Computed values

compound, case, theory, remark, log10 of the rate constant (s⁻¹) for reaction from the adsorbed state at 400 °C
α-cristobalite SiO2(101) at a hydroxyl coverage of 4.9 nm⁻² (one OH per silanol Si), "reaction O-GaCl2* + H2O → O-GaCl(OH)* + HCl (co-reactant's ligand exchange; following O-H* + GaCl3 → O-GaCl2* + HCl; the grafted Ga is bonded to one O and one OH of the surface), periodic cell with a 1.63 nm² cross section", transition-state theory on r2SCAN+rVV10, this method missed its lab check on barriers; a higher saddle may lie on the way, 2.7